compound & symmetry & system & theory & result \\
\hline
GeSn & R$\bar{3}$m & - & GGA-PBEsol & a-axis length 4.327 Å; c-axis lattice parameter 21.16 Å \\
rock-salt lithium chloride(001) surface & - & 7.6 Å film & GGA-PBEsol & ionisation energy 7.01 eV \\